First-principles data

## Ca3CoRhO6 (R-3c), (11-20) surface, ending in 2 Ca over 2 O
DFT-r2SCAN results
work function Φ: 3.17 eV

## β-MoSi<sub>2</sub>, (10-10)-oriented surface, outermost layer a half-occupied layer of Si, subsurface Mo
DFT-r2SCAN results
work function Φ: 4.55 eV
measured: MoSi2 (I4/mmm): work function = 4.73 eV

## Pr2AlGe6 (C2/m), (110) surface, ending in Ge over Pr
DFT-r2SCAN results
work function Φ: 3.69 eV

## Sc<sub>6</sub>C<sub>2</sub>NS<sub>3</sub> (C2/m, monoclinic), (131)-oriented surface, outermost layer 3 Sc, subsurface C<sub>2</sub>NS<sub>3</sub>
DFT-r2SCAN results
work function Φ: 3.11 eV

## Pd<sub>5</sub>Y<sub>2</sub>Si<sub>2</sub> (P4/mmm, tetragonal), (101)-oriented surface, outermost layer a half-occupied layer of YPd, subsurface Pd
DFT-r2SCAN results
work function Φ: 3.80 eV

## GaZr<sub>2</sub> (I4/mcm, tetragonal), (100)-oriented surface, outermost layer Zr, subsurface Ga
DFT-r2SCAN results
work function Φ: 3.02 eV

## Sb<sub>4</sub>P<sub>6</sub>Se<sub>18</sub> (P2<sub>1</sub>/c, monoclinic), (100)-oriented surface, outermost layer 2 Se, subsurface Se
r2SCAN+rVV10 results
work function Φ: 5.26 eV

## YMoC2 (Pnma), (101) surface, ending in Y over C and Y
DFT-r2SCAN results
work function Φ: 2.64 eV

## NbIr3 (Pm-3m), (100) surface, ending in NbIr over 2 Ir
DFT-r2SCAN results
work function Φ: 4.96 eV

## MnP-type PtGe, (101)-oriented surface, outermost layer Ge, subsurface Ge and 2 Pt
DFT-r2SCAN results
work function Φ: 5.02 eV

## C15 Pt<sub>2</sub>Sr, (110)-oriented surface, outermost layer SrPt, subsurface Pt
DFT-r2SCAN results
work function Φ: 2.77 eV

## InAu<sub>2</sub>Dy<sub>2</sub> (P4/mbm, tetragonal), (201)-oriented surface, outermost layer Au, subsurface Dy
DFT-r2SCAN results
work function Φ: 3.51 eV

## InAuSr (Pnma, orthorhombic), (101)-oriented surface, outermost layer SrAu, subsurface Sr
DFT-r2SCAN results
work function Φ: 2.54 eV

## MoCr2MnAl2 (P4mm), (001) surface, ending in Al over Mo
DFT-r2SCAN results
work function Φ: 3.21 eV

## perovskite-type Rh<sub>3</sub>LuB, (111)-oriented surface, outermost layer a half-occupied layer of B, subsurface LuRh<sub>3</sub>
DFT-r2SCAN results
work function Φ: 4.68 eV

## PdIrMg<sub>4</sub>Si<sub>2</sub> (P-6m2, hexagonal), (10-10)-oriented surface, outermost layer Mg<sub>2</sub>Pd, subsurface Mg<sub>2</sub>Ir
DFT-r2SCAN results
work function Φ: 3.64 eV

## Pd<sub>4</sub>TiZr<sub>2</sub>As<sub>4</sub> (Pm, monoclinic), (100)-oriented surface, outermost layer Ti, subsurface Pd
DFT-r2SCAN results
work function Φ: 3.40 eV

## LaRh3Ga2 (P6/mmm), (0001) surface, ending in 3 Rh over LaGa2
DFT-r2SCAN results
work function Φ: 4.76 eV

## ZnNi<sub>2</sub>Tb<sub>2</sub> (Immm, orthorhombic), (011)-oriented surface, outermost layer Tb, subsurface Ni
DFT-r2SCAN results
work function Φ: 2.92 eV

## WMo3 (Immm), (101) surface, ending in Mo over W
DFT-r2SCAN results
work function Φ: 3.87 eV

## AgTiZr<sub>2</sub> (P4/mmm, tetragonal), (001)-oriented surface, outermost layer Ag, subsurface Zr
DFT-r2SCAN results
work function Φ: 3.65 eV

## Zr2Co6B (Fm-3m), (111) surface, ending in ZrCo3 over B
DFT-r2SCAN results
work function Φ: 4.56 eV

## Sc3In (Pm-3m), (110) surface, ending in 2 Sc over ScIn
DFT-r2SCAN results
work function Φ: 3.18 eV

## V<sub>2</sub>AlO<sub>4</sub> (I4<sub>1</sub>/amd, tetragonal), (101)-oriented surface, outermost layer a half-occupied layer of V, subsurface Al
DFT-r2SCAN results
work function Φ: 2.78 eV